Computed values

DFT (r2SCAN) predicts that Nb3N2 (space group C2/m) has a heat of formation of -1.11 eV/atom.
r²SCAN+U gives Mn2FeOsO6 (space group R3) a computed smallest direct band-gap energy Eg,dir of 1.27 eV.
DFT (r2SCAN) gives CdCo2S3 (space group Cc) a heat of formation of -0.58 eV/atom.
DFT (r2SCAN) predicts that Ti4MnAl3 (space group P4/mmm) has an elastic shear modulus of 58 GPa and a Young's modulus E of 148 GPa.
PBEsol+DMFT at 600 K, paramagnetic predicts that cubic perovskite barium cobaltite (double counting: following, bands: pbesol, kelvin: 600) has a paramagnetic DMFT band gap of 0.0 eV, a max. long-lived local moment mz (DMFT, PM phase) of 2.71 Bohr magnetons and a largest single-axis instantaneous local moment from dynamical mean-field theory of 2.94 Bohr magnetons.
DFT (r2SCAN) predicts that Zn4CO (space group R3m) has a volume per atom of 15.0 A^3/atom.
DFT (r2SCAN) predicts that Dy2MgS4 (space group C2/m) has a theoretical density of 5.22 g/cc and an energy above the convex hull of competing phases of 44 meV per atom. As measured, Dy2MgS4 (MnY2S4 type, Cmc21) has a density of 5.26 g/cm³ (X-ray).
DFT (r2SCAN) gives VMn2C2 (space group Cmcm) a magnetization M of 0.00 μ_B/atom.
DFT (r2SCAN) gives cobalt monoboride (space group Cmcm) (spin-restricted) a theoretical density of 7.59 g/cc, an energy of cohesion of 5.73 eV/atom and a density of states at the Fermi energy of 0.313 per eV per atom. As measured, CoB (Pnma) has a density of 7.32 g/cm³ (theoretical density).
DFT (r2SCAN) predicts that zinc thiogallate (space group P-1) has a heat of formation of -0.79 eV/atom.
DFT (r2SCAN) gives TcNiSi2 (space group Ibam) a computed energy gap of 0.00 eV.
DFT (r2SCAN) predicts that CuNi3Fe5Cr3O16 (space group Cm) has a heat of formation of -1.75 eV/atom.
r²SCAN+rVV10 gives Ta3SiBi2 (space group P1) an energy above the convex hull of competing phases of 91 meV per atom and an energy of cohesion of 6.06 eV/atom.
r²SCANh predicts that magnesium antimonide (space group P4_2/nmc) has a computed smallest direct band-gap energy Eg,dir of 1.90 eV, a computed band gap with SOC of 1.70 eV, a theoretical density of 3.59 g/cc and an energy above the convex hull of competing phases of -127 meV per atom. As measured, Mg3Sb2 (hexagonal, P-3m1) has a band gap of 0.82 eV and a density of 3.99 g/cm³ (298 K).
DFT (r2SCAN) predicts that Cu5O4F (space group P2_1/m) has a theoretical density of 5.38 g/cc, an energy above the convex hull of competing phases of 36 meV per atom, an energy of cohesion of 4.03 eV/atom and a density of states at the Fermi energy of 0.08 per eV per atom.
r²SCAN+rVV10 predicts that LaAlSiS5 (space group Fmmm) has a heat of formation of -1.40 eV/atom.
r²SCAN+U predicts that LaV3O6 (space group Cmcm) has a magnetization M of 0.00 μ_B/atom.
DFT (r2SCAN) predicts that a (100) slab of LaNiSb (space group F-43m) (spin-restricted) has an IP of 3.39 eV.
DFT (r2SCAN) predicts that Ti3PbN (space group Pm-3m) has a computed energy gap of 0.00 eV.
DFT (r2SCAN) gives a (01-18) slab of Nb15Al3Sn2 (space group R-3) a surface energy of 2.12 J/m^2.
DFT (r2SCAN) gives AcThPaO6 (space group Imm2) a volume per atom of 14.8 A^3/atom.
r²SCAN+rVV10 predicts that PdSiSe3 (space group C2/m) has a magnetization M of 0.00 μ_B/atom.
r²SCAN+rVV10 predicts that BeB12N2 (space group R-3m) has a theoretical density of 2.57 g/cc, an energy above the convex hull of competing phases of -74 meV per atom and an energy of cohesion of 6.44 eV/atom.
DFT (r2SCAN) predicts that SrCa4Si2 (space group Pbam) has a theoretical density of 2.26 g/cc, an energy above the convex hull of competing phases of 166 meV per atom, an energy of cohesion of 3.08 eV/atom and a density of states at the Fermi energy of 0.15 per eV per atom.
r²SCAN+U predicts that Al2RuVO6 (space group R32) has a site magnetic moment (max.) of 1.50 Bohr magnetons, a volume magnetization μ0M of 0.00 T and a magnetic energy difference ΔE = E_other − EFM (lowest-energy other order) of -2 meV per magnetic atom.
DFT (r2SCAN) predicts that CaReSiO5 (space group C2/c) has a theoretical density of 5.78 g/cc, an energy above the convex hull of competing phases of 78 meV per atom and an energy of cohesion of 6.15 eV/atom.
r²SCAN+rVV10 gives Cu3Si2Bi3 (space group P6_3/mmc) a theoretical density of 8.95 g/cc, an energy above the convex hull of competing phases of 214 meV per atom, an energy of cohesion of 3.54 eV/atom and a density of states at the Fermi energy of 0.47 per eV per atom.
r²SCAN+rVV10 predicts that AlCrO4F (space group Pnma) has a magnetization M of 0.00 μ_B/atom.
DFT (r2SCAN) gives phosphorus oxynitride (space group Cmcm) a theoretical density of 3.98 g/cc, an energy above the convex hull of competing phases of 247 meV per atom and an energy of cohesion of 4.71 eV/atom.
DFT (r2SCAN) gives Ag5(HF2)2F8 (space group C2/m) a volume per atom of 12.9 A^3/atom.
DFT (r2SCAN) gives In7Si (space group Fm-3m) a volume per atom of 24.9 A^3/atom.
DFT (r2SCAN) predicts that a (001) slab of BiNbReO6 (space group P2_1/c) has a surface energy of 0.99 J/m^2.